Simulation summary

When NbZrSb (I4/mmm) is calculated with GGA-PBEsol, the shear modulus G is 42 GPa and the Young's modulus is 114 GPa.
We ran DD-r²SCANH on C3S (I4/mcm) and found that its bandgap difference (lowest direct − fundamental, DD-r2SCANH) is 0.06 eV.
We ran a calculation of effective masses (r²SCAN on HSE06's structure, without spin-orbit coupling) on Mg2HgS3 (Fdd2) and found that its electron effective mass for density of states calculations is 0.27 m₀, its density of states effective mass of holes mdh is 2.25 m₀, its average effective mass of holes is 1.54 m₀, its minimum energy separation to the next conduction band for states near the CBM is 0.94 eV, its electron effective mass in the lightest direction is 0.25 m₀ and its maximum directional electron effective mass is 0.30 m₀.
We ran r2SCAN meta-GGA on W₄Sn₃MnCu₂₄S₃₂ (I-42m) and found that its shear modulus G is 24 GPa and its Young's modulus is 64 GPa.
When the (131) Sn₃CuCa surface (Cmmm) is calculated with RPBE (remark: on (131), N next to Ca and Sn, H to Ca and Cu), the E_ads(dissociated NH₃, adjacent fragments, RPBE) is 0.49 eV.
When SrSbO₂Cl (Cmcm) is calculated with r²SCAN+rVV10 (remark: or more), the hole effective mass in the heaviest direction is 50 m₀.
When the (0001) surface of SrLa8MgSi6O26 (P3) is calculated with r2SCAN meta-GGA, the E_surf is 0.89 J/m2.
When the (110) surface of Tb5Zn4In (P4/mmm) is calculated with r2SCAN meta-GGA, the r²SCAN adsorption energy E_ads of molecularly adsorbed NH₃ is -1.03 eV.
We ran r²SCAN+D4 on Ga2Se3 (R-3m) and found that its formation enthalpy is -0.53 eV atom⁻¹. Experiment gives Ga2Se3 (phase not stated) a formation enthalpy of -406 kJ/mol, or -0.841 eV/atom (298 K, emf cell).
When Cu6Zn2Ge (P-1) is calculated with r2SCAN meta-GGA, the elongation of the equilibrium morphology is 1.08, the flatness of the minimum-surface-energy crystal shape is 1.102, the percentage area of the main crystallographic form in the equilibrium habit is 27 %, the area-weighted mean surface energy from the Wulff construction is 1.15 J/m2, the formation energy ΔEf for a 5 nm crystallite is 0.094 eV atom⁻¹ and the particle sphericity from the Wulff construction is 0.90.
We ran r2SCAN meta-GGA on LaRb₄Sb₃O₈ (P-3m1) (spin-paired calculation) and found that its theoretical energy gap is 2.61 eV.
We ran r2SCAN meta-GGA on orthorhombic lanthanum scandium oxide and found that its hydrogenic donor binding energy is 40.2 meV, its donor Bohr radius is 5.9 Å and its static permittivity εs in the screened Coulomb potential of a point charge is 29.9.
When TiGeO3 (R-3) is calculated with r²SCAN+U+rVV10, the exfoliation energy is 15.82 meV Å⁻².
We ran r2SCAN meta-GGA on Zn₅Pt₂Sr₅ (Cmcm) and found that its bulk modulus B is 42 GPa.
When AgCr3O8 (C2/m) is calculated with r²SCAN+rVV10, the volume is 12.9 Å3/atom.
We ran r²SCAN+rVV10 on the (001) In₂La₄O surface (I4/mmm) and found that its work function is 2.74 eV.